Simulation summary

[PBE0@PBE] indium sulfide (InS), two-dimensional structure: theoretical smallest direct gap = 3.556 eV